DFT results

DFT-HSE06 predicts that CsRbHfCl6 in P-31c has a calculated least direct gap of 5.66 eV, a calculated band gap with spin-orbit coupling of 5.59 eV and a calculated least direct gap with spin-orbit coupling of 5.59 eV.
DFT-HSE06 predicts that Cs2RbNpF8 in #119 has a calculated least direct gap of 3.38 eV.
DFT-HSE06 gives RbUTaO6 in #74 a calculated least direct gap of 3.59 eV, a calculated band gap with spin-orbit coupling of 3.18 eV and a calculated least direct gap with spin-orbit coupling of 3.21 eV.
DFT-HSE06 predicts that Eu2SiS4 in #4 has a calculated least direct gap of 2.09 eV.
DFT-HSE06 gives EuAgScS3 in #12 a calculated least direct gap of 0.81 eV.
DFT-HSE06 gives La7CoCl12 in R-3 a calculated least direct gap of 0.62 eV, a calculated band gap with spin-orbit coupling of 0.57 eV and a calculated least direct gap with spin-orbit coupling of 0.61 eV.
DFT-HSE06 gives Ba3FeO4 in #167 a calculated least direct gap of 3.33 eV.
r²SCAN+rVV10 predicts that K3La2HoTe6 in #12 (remark: 4f levels left out) has a calculated least direct gap of 2.22 eV, a calculated band gap with spin-orbit coupling of 1.57 eV and a calculated least direct gap with spin-orbit coupling of 2.09 eV.
r²SCAN+rVV10 gives C9H6F3NOS in #4 a calculated least direct gap of 3.61 eV.
DFT-HSE06 predicts that Am2MoN4 in #70 has a calculated least direct gap of 1.22 eV.
DFT-HSE06 gives Rb3BaAc2O6 in C2/m a calculated least direct gap of 0.15 eV.
DFT-HSE06 gives RbLaCdCl6 in #163 a calculated least direct gap of 5.73 eV and a calculated band gap with spin-orbit coupling of 5.72 eV.